DFT results

Calculations on the gas-phase ligand exchange Al(CH3CH(CH3)O)(CH3)2 + Zn(C2H5)2 → Al(C2H5)(CH3)2 + Zn(CH3CH(CH3)O)(C2H5) with ωB97X-D3(BJ) yield a reaction entropy at 298 K and 1 bar of 3.1 J/(mol K) and a zero-point contribution to the reaction enthalpy of -2.1 kJ/mol.

With ωB97X-D3(BJ), we obtain for the gas-phase oxidative addition Ru(tmm)(CO)2 + N2H4 → Ru(NH2)2(tmm)(CO)2 (tmm: trimethylenemethane) (remark: a species has a lower, rearranged form) a reaction entropy at 298 K and 1 bar of -131.6 J/(mol K) and a zero-point contribution to the reaction enthalpy of -14.3 kJ/mol.

Calculations on the gas-phase reaction HN(CH3)2 + cyclo[NHSiH2NHSiH2] → CH3N(CH3)SiH2NHSiH2NH2 (second reactant: a molecular model of a silazane ring of two Si; surface modeled: silicon nitride) with ωB97X-D3(BJ) (remark: a structure keeps a stray imaginary mode) yield a reaction entropy at 298 K and 1 bar of -135.8 J/(mol K) and a zero-point contribution to the reaction enthalpy of 3.0 kJ/mol.

With ωB97X-D3(BJ), we obtain for the gas-phase reaction Nb((CH₃)₃CN)(N(CH₃)₂)3 + H₂O → Nb((CH₃)₃CNH)(N(CH₃)₂)3(OH) a reaction entropy at 298 K and 1 bar of -155.9 J/(mol K) and a zero-point contribution to the reaction enthalpy of 11.7 kJ/mol.

Calculations on the metathesis reaction MoO₂F₂ + BH₃ → MoH(O)₂F + BH₂F in the gas phase with ωB97X-D3(BJ) yield a reaction entropy at 298 K and 1 bar of 21.4 J/(mol K) and a zero-point contribution to the reaction enthalpy of 2.6 kJ/mol.

Calculations on the gas-phase reaction WF6 + SiF(OH)(OSiH3)2 → W(OSiF(OSiH3)2)F5 + HF (second reactant: a molecular model of a silanol beside a fluoride; surface modeled: silica) with ωB97X-D3(BJ) yield a reaction entropy at 298 K and 1 bar of -38.6 J/(mol K) and a zero-point contribution to the reaction enthalpy of -3.7 kJ/mol.

With ωB97X-D3(BJ), we obtain for the gas-phase ligand exchange AlCl3 + Al(N(CH3)2)3 → Al(N(CH3)2)Cl2 + Al(N(CH3)2)2Cl a reaction entropy at 298 K and 1 bar of 20.6 J/(mol K) and a zero-point contribution to the reaction enthalpy of 2.1 kJ/mol.

Calculations on the metathesis reaction SiH₂I₂ + Zn(C₂H₅)₂ → SiHI₂CH₂CH₃ + ZnH(C₂H₅) in the gas phase with ωB97X-D3(BJ) yield a reaction entropy at 298 K and 1 bar of -10.7 J/(mol K) and a zero-point contribution to the reaction enthalpy of -0.9 kJ/mol.